First-principles data

When the dissociation of adsorbed HCOOH into adsorbed HCO and adsorbed OH on Rh(111) bearing 1.3 acetylacetonate ligands per nm² (1.57 nm² cell, acac: acetylacetonate) is calculated with r2SCAN+rVV10//rev-vdW-DF2 (remark: not checked against measurements; the slab's lower magnetic state isn't used), the reaction energy (each species adsorbed separately) is -0.22 eV.

When the reaction O-H* + O-AlMe2* → (O)2AlMe* + CH4 (later ligand exchange; following O-H* + AlMe3 → O-AlMe2* + CH4; the grafted Al is bonded to one O and one OH of the surface) on (101) surface of α-cristobalite SiO2 with 4.9 Q³ silanols per nm² (lateral cell size 1.63 nm²) is calculated with HSE06-D3(BJ)//r2SCAN+rVV10 with a ωB97M-V cluster correction (remark: not checked against measurements), the reaction energy (to the separated products) is -0.68 eV, the reaction energy (to the adsorbed products, before desorption) is -0.90 eV and the desorption energy of the gaseous product is 0.21 eV.

We ran r2SCAN+rVV10//rev-vdW-DF2 on the reaction SiBr* + H* → HBr* + Si* on Mo/Si-terminated tetragonal MoSi2(110) (remark: not checked against measurements) and found that its reaction energy (each species adsorbed separately) is 0.77 eV.

We ran rev-vdW-DF2 on cyclo[C(CH2)CHCHCHCH]* + * → cyclo[C(CH)CHCHCHCH]* + H* over Ir(100) (remark: not checked against measurements) and found that its reaction energy (each species adsorbed separately) is 0.10 eV.

When the etch step (*Si)(*SiF)2SiF + F2(g) → (*Si)(*SiF)SiF2 + *SiF2 (F2 breaking the Si-Si chain bond) on (110) surface of silicon with every outermost atom terminated by a single fluorine atom (1.25 nm² slab model) is calculated with HSE06-D3(BJ)//r2SCAN+rVV10 (remark: not checked against measurements; the molecule's second half may instead land elsewhere or escape), the reaction energy (from the separated reactants to the product) is -6.66 eV.

We ran r2SCAN+rVV10//rev-vdW-DF2 on the reaction CH3O* → HCHO* + H* on Al-terminated D023-ZrAl3(110) (remark: not checked against measurements) and found that its reaction energy (each species adsorbed separately) is 0.98 eV.

When the ligand transfer F* + Sn(acac)2 → acac* + SnF(acac), which hands acac to a top Al atom (originally bonded to 6 F) on (01-12) surface of α-AlF3 at its hexacoordinate site (A = 1.92 nm² per surface cell) is calculated with RPBE//r2SCAN+rVV10 (remark: not checked against measurements; the product has a lower form), the reaction energy (from the separated reactants to the separated products) is -0.46 eV and the desorption energy of the gaseous product is 1.16 eV.

We ran r2SCAN+rVV10//rev-vdW-DF2 on the reaction Ni(tmeda)Cl2* + Al(CH3)2Cl* → Ni(tmeda)Cl* + Al(CH3)2Cl2* on Al-terminated NiAl(100) (tmeda: tetramethylethylenediamine) (remark: this method puts whole depositions too far uphill) and found that its reaction energy (each species adsorbed separately) is 0.27 eV.